V2AlC (vanadium aluminium carbide) (space group P63/mmc), migration of the nitrogen interstitial, at the highest saddle for diffusion within the (001) plane, N next to 2 Al and 1 V / DFT (r2SCAN) (remark: rough, from a coarse k-mesh) / V_rel: 5.6 Å³
BN (space group F-43m), Si on B's site next to a vacancy of N, charge +1, spin 1/2, about Cs symmetry, nucleus: N with 3 B at 1.55 to 1.58 Å and 1 Si at 1.81 Å, 2.97 Å from the atom with the most spin, mean of 2 alike / hybrid DFT (HSE06) / ¹⁴N HFC principal value Aii (lowest in magnitude): 8.39 MHz / ¹⁴N principal hyperfine coupling constant (middle by magnitude): 8.57 MHz / A(¹⁴N) principal value (largest in magnitude): 12.7 MHz / core polarisation term of the ¹⁴N isotropic HFCC: -1.08 MHz
amorphous Al2O3/amorphous SiO2 heterostructure, O atom (bonded to 1 H at 0.96 Å and 1 Si at 1.61 Å with an angle of 117°; bonded to the added H; 1.8 Å into the amorphous SiO2 from the interface) at interstitial H (charge +1; 2.3 Å into the amorphous SiO2 from the interface) in a stack / PBEsol ΔSCF on HSE06 geometries (remark: atoms' shifts narrowly missed their lab check; one small model of the interface; includes a wider rearrangement of the stack; includes this model's interface dipole) / O 1s binding energy shift relative to the average inside the defect-free amorphous Al2O3: 0.86 eV / initial-state contribution to the O 1s core-level shift relative to the mean line position inside defect-free amorphous Al2O3: 0.15 eV / total minus initial-state O 1s BE shift, both measured from the mean line inside the amorphous Al2O3 with the defect absent: 0.71 eV
prereaction complex for the ligand exchange MoO2(CH3)Br(g) + Al(CH3)3(g) → MoO2(CH3)2(g) + Al(CH3)2Br(g), singlet / ωB97X-D3(BJ) / d(Al–Br) for the bond formed by the reaction: 4.42 Å / MBO of the Al–Br bond that forms in the reaction: 0.00
hydroxylated (101) face of α-cristobalite SiO2 with 4.9 OH nm⁻² present as single silanols, band of the bend of OH bonded to Si (mixed with the Si-O stretch of OH bonded to Si; motion of the slab's own bonds; one mode per cell) at the reacting site before the step O-H* + InMe3 → O-InMe2* + CH4, 1.6 nm² cell / rev-vdW-DF2 (remark: such values missed their lab check in r2SCAN+rVV10) / wave number (harmonic): 976 1/cm
N dangling bond + H, backed by two Si, near the interface of Si3N4 on polar Al0.25Ga0.75N faces, 4.6 Å into the amorphous Si3N4 from interface 2, the N face, (000-1), of Al0.25Ga0.75N against Si3N4 / DFT (r2SCAN) (remark: one site in one model; a lower structure may be missing; not checked against measurements) / passivation energy referenced to molecular H2 (negative = exothermic, EF at mid-gap of Al0.25Ga0.75N): -1.93 eV
zinc blende GaN with Ca on 25% of the cation sites and Nb on 12.5% of the cation sites, stress-free, one quasi-random Ga30Ca12Nb6N48 cell / DFT (r2SCAN) (remark: not checked against measurements) / energy above the wurtzite phase: 38.8 meV per formula unit
B4 zinc monoxide, substitutional platinum on the zinc site, net spin 0 μB at charge 0 and 1 μB at charge -1, in a metastable form at charge 0 / r2SCAN + one-dimensional multiphonon theory with HSE06 coupling (remark: one charge would lose its carrier to a band; such values missed their lab check badly, and real capture can be far faster) / direct multiphonon-emission cross section for conduction-band electron capture at 300 K, q = 0: 5.2e-17 cm²
rutile SnO2, clean (110) surface, ordered monolayer of the sulfonic acid C18H38O3S (R-SO3H → RSO3* + H*, R = octadecyl, H* on a surface anion), 3.11 molecules per nm², 2 per cell / r2SCAN+rVV10 on rev-vdW-DF2 geometries (remark: this kind of calculation missed its lab check; sensitive to the slab's thickness; such changes were mostly too negative) / vacuum level shift ΔE_vac on coating, excluding band bending: -1.29 eV
vapor-phase conversion of IrCl(CO)3 into Ir(C2H5)ClI(CO)3 via CH3CH2I oxidative addition / ωB97X-D3(BJ) / Hirshfeld charge at the Ir center of the product: 0.17 e
4H-SiC (space group P63mc), As on Si's site next to a vacancy of Si, on the hexagonal site of Si and the quasi-cubic site of Si, net spin 3 μB at charge 0 and 2 μB at charge -1, in a metastable form at charge -1 / HSE06 + one-dimensional multiphonon theory (remark: the same atoms are lower as another defect; the spin is unsure; other routes probably dominate; such values missed their lab check badly, and real capture can be far faster) / direct multiphonon-emission cross section for conduction-band electron capture at 300 K, q = 0: 1.5e-21 cm² / direct multiphonon-emission cross section for conduction-band electron capture at 150 K, q = 0: 1.5e-21 cm² / direct multiphonon-emission cross section for conduction-band electron capture at 450 K, q = 0: 2.3e-21 cm² / electron capture coefficient Cn at 300 K by direct multiphonon capture, initial charge state 0: 3e-14 cm³/s / thermal activation energy of σn near 300 K, electron capture at q = 0: 0.01 eV / hole capture cross section by direct multiphonon emission at 300 K for the defect in charge state -1: 4.7e-23 cm²
the reaction CH3* → CH2* + H* on Al/Ir-terminated IrAl(110) precovered with 7.8 CH3 per nm², 1.02 nm² cell / optB88-vdW//rev-vdW-DF2 (remark: not checked against measurements) / reaction energy at infinite separation of the adsorbed species: -0.20 eV